First-principles data

Compound  Symmetry  System  experiment  Theory  Remark  Result
CaEu3MgTe5  R3m  -  -  r2SCAN  -  formation energy per atom -1.74 eV/atom
orthorhombic MoVZr  Imma  -  -  PBE  -  ρ 7.55 g/cc; decomposition energy ΔE_d (compound minus competing phases) -41 meV per atom; cohesive energy of the solid 6.08 eV/atom; DOS at the Fermi level 1.20 per eV per atom
cubic GdCa₃SbTe₃  Pm3̄m  -  -  r2SCAN  the magnetic order is undecided  largest atomic magnetic moment 7.03 μB; saturation magnetisation μ_0M_s 0.32 T; absolute spin polarisation at the Fermi level 22 %; magnetic energy difference ΔE = E_other − E_FM (lowest-energy other order) 1 meV per magnetic atom
hexagonal BiRhY  P6̄2m  -  -  r2SCAN  -  theoretical band gap 0.00 eV
monoclinic AuAg₂CsTe₂  C2/c  -  -  r2SCAN  -  formation energy per atom -0.46 eV/atom
orthorhombic CdCuO₂  Pmma  -  -  r2SCAN  -  formation energy per atom -0.95 eV/atom
monoclinic WMnCdI₇  C2/m  -  -  r²SCAN+U+rVV10  -  ρ 5.75 g/cc; decomposition energy ΔE_d (compound minus competing phases) 15 meV per atom
Cu4Mn7O16  C2/m  -  -  HSE06  -  ρ 5.27 g/cc
orthorhombic TiCu₄S₄  Cmc2₁  -  -  PBE  -  ρ 4.32 g/cc; cohesive energy of the solid 4.13 eV/atom
rhombohedral AuLiF₂  R3̄m  -  -  r2SCAN  -  ρ 8.42 g/cc; decomposition energy ΔE_d (compound minus competing phases) 22 meV per atom; cohesive energy of the solid 3.68 eV/atom
monoclinic GaAuHg₂O₄  P2/m  -  -  r2SCAN  -  average volume per atom 14.9 Å³/atom
Ca2CrF6  Pmma  -  -  r²SCAN+U  -  largest atomic magnetic moment 2.81 μB; saturation magnetisation μ_0M_s 0.00 T; magnetic energy difference ΔE = E_other − E_FM (lowest-energy other order) -381 meV per magnetic atom
orthorhombic RhY₃Te₄  Amm2  -  -  r²SCAN+rVV10  -  formation energy per atom -1.46 eV/atom
monoclinic V₈O₉  Cm  -  -  r²SCAN+U  -  largest atomic magnetic moment 2.13 μB; saturation magnetisation μ_0M_s 0.00 T; magnetic energy difference ΔE = E_other − E_FM (lowest-energy other order) -228 meV per magnetic atom
orthorhombic ZnPb₂F₆  Aea2  -  -  HSE06  -  theoretical lowest direct bandgap 6.03 eV; ρ 7.33 g/cc; decomposition energy ΔE_d (compound minus competing phases) 12 meV per atom
hexagonal InZnLa  P6₃mc  -  -  r2SCAN  -  average volume per atom 25.8 Å³/atom
MnSbF8  C2  double counting: following, kelvin: 600  -  PBEsol+DMFT at 600 K  -  magnetic-ion share of the DMFT DOS at the gap edge where that share is smaller (0 if gapless or if a wide band sets the gap) 56 %
Cs4PbMnSe4  I222  -  -  PBE  -  average volume per atom 41.4 Å³/atom
tetragonal Ca₂As  I4/mmm  -  -  r²SCAN+rVV10  -  formation energy per atom -1.13 eV/atom
hexagonal ReTiB₄  P6₃mc  -  -  PBE  -  shear modulus of elasticity 215.5 GPa; elastic modulus (E) 513 GPa
CmBO3  P21/m  -  -  HSE06  -  formation energy per atom -3.04 eV/atom
half-Heusler NiMnSb  F4̄3m  transition: Curie  Curie-Weiss temperature = 910 K  PBE linear response  -  paramagnetic Curie temperature θ_p from linear-response theory 1222 K
Au6SBr2  Pmm2  -  -  r²SCAN+rVV10  -  theoretical band gap 0.34 eV
ScNbCo4Be2  P4/mmm  -  -  r2SCAN  -  ρ 6.87 g/cc; cohesive energy of the solid 4.76 eV/atom; DOS at the Fermi level 0.32 per eV per atom